With N12-SX, we obtain for W2CrS4Se2 (P3m1) a calculated Eg (direct) of 1.173 eV.
With GW (G0W0 from r²SCAN), we obtain for Pb2SnZr3O9 (Cmmm) a calculated Eg (direct) of 2.858 eV and a median of the energy distribution of optical transitions of 6.474 eV.
With DFT-r2SCAN, we obtain for intermetallic BaAgNiAl₅ (#5) an average volume per atom of 19.4 Å³/atom.
Calculations on Ta₂Pt₃S₄Se₆ (#156) with r²SCAN+D3(BJ) (remark: doubtful: it includes the strain energy of another functional's geometry) yield a formation energy per atom of -0.69 eV per atom.